A Hg_{Zn}^0 center (site 2 of 2) in Zn2Hg3MgS6 (#8) (36-atom supercell, referenced to the pure elements) was studied in WC (remark: doubtful: it includes the strain energy of another functional's geometry), where its defect formation enthalpy ΔHf equals 0.76 eV.
A two-dimensional (2D) nanosheet of SnGeS2Se2 (#11) (2 layers thick) was studied in r2SCAN+rVV10, where its average distance from each atom to its closest neighbor equals 2.508 angstrom, its vertical distance between the top and bottom atoms equals 8.933 angstrom and its average interlayer spacing equals 5.915 angstrom.
Within r2SCAN meta-GGA, a Sn_{Br}^0 center (next to 2 Sn) in SnKBr3 (#63) (calculated in a cell of 30 atoms) is found to have a calculated max. energy gap near EF of 0.607 eV and a calculated electronic gap between occupied and empty levels of 0.302 eV.
Ti2Hf4SiGe3 (#38) was studied in HISS, where its near-Fermi-level density of states (DOS, window half-width ≈ 0.4 eV) equals 0.522 states/eV per atom and its formation energy referenced to the P4/mbm phases of Hf2TiSi2 and Hf2TiGe2 equals 0.490 meV atom⁻¹.